Computed values

When the recoil ejection of HfF4 from the surface of rearranged form of bare monoclinic HfO2(001), then modified (O replaced by 2 F: 5.7 per nm²) (kick along the outward normal to the group HfF4 as a whole with ligands that it shared with its neighbours, which has 3 Hf-O and 3 F-Hf bonds to the surface and whose Hf lies 1.69 Å below the highest atom, 1.06 nm² cell at 0 K) is calculated with r²SCAN molecular dynamics (remark: not checked against measurements; may be off, as the trajectory didn't conserve energy well; the threshold for a recoil of one of its atoms alone could be quite different), the threshold recoil energy is 11.4 eV and the ratio of the threshold recoil energy to the frozen-atom removal energy is 1.07.